{"compound": "InGaZnO4 (amorphous, bare surface)", "system": "surface Zn atom (bonded to 3 O, and to N of the adsorbate; 1.6 Å below the adsorbate-free surface's top heavy atom) beside reacted trisilylamine (split into H8NSi3 (on O and Zn) and H (on Ga)), coverage 0.86 per nm²", "method": "PBEsol ΔSCF on r²SCAN+rVV10 geometries", "remark": "its lab check passed, but had no case like this; one small patch, and a learned potential made the glass; other products may be lower", "Zn 2p3/2 BE shift from the substrate signal [eV]": 0.31}